Calculated properties

Formula; Space group; Functional; Formation energy [eV/atom]
niobium titanium nitride NbTiN; #31; DFT-PBEsol; -1.42